{"formula": "La₂HgC₂", "sg": "I4/mmm", "xc": "PBEsol", "net magnetic moment [μB/atom]": 0.00}
{"formula": "alpha-Bi₂Se₃", "xc": "Meep, on r2SCAN+rVV10 with the gap of HSE06", "wire-grid extinction ratio at 193 nm [dB]": 4.6, "wire-grid transmittance at 193 nm [%]": 19}
{"formula": "LuPd₂Si(301) surface", "sg": "Pnma", "xc": "r2SCAN", "surface energy [J/m2]": 1.59}
{"formula": "Ti₂Si(111) surface", "sg": "I4/mcm", "xc": "r2SCAN", "work function [eV]": 3.92}